Simulation summary

Calculations on MgBe₄S₂Se₃ (space group Imm2) with TASK yield a conduction-band effective mass of 0.40 m_e.
With r2SCAN+D3(BJ)-ATM, we obtain for YScCu₂O₂S₂ (space group P4mm) a conduction-band effective mass of 1.95 m_e.
With PBEsol, we obtain for HgBiOSe (space group C2) a conduction-band effective mass of 0.28 m_e.
With PBEsol, we obtain for ZnAt₂ (space group I4̄2d) a conduction-band effective mass of 0.16 m_e.
With PBEsol, we obtain for Y₂Ga₂AlN₅ (space group R3̄m) a conduction-band effective mass of 0.33 m_e.
Calculations on BeZn₃S₂Se₂ (space group R3m) with PBEsol yield a conduction-band effective mass of 0.17 m_e.
Calculations on KScIn2Br6 (space group R3) with r2SCAN (remark: doubtful) yield a conduction-band effective mass of 2.84 m_e.
With HLE17, we obtain for Ag₂CdSiS₂Se₂ (space group Fmm2) a conduction-band effective mass of 0.22 m_e.
Calculations on Y₂ScInN₄ (space group I4/mmm) with r2SCAN yield a conduction-band effective mass of 0.18 m_e.
Calculations on Au₂CdSiTe₄ (space group I4̄2m) with HSE06 yield a conduction-band effective mass of 0.04 m_e.
Calculations on LiBaSH (space group P4/nmm) with PBEsol yield a conduction-band effective mass of 0.41 m_e.
Calculations on Na₂CaCl₄ (space group Cmmm) with BEEF-vdW yield a conduction-band effective mass of 0.44 m_e.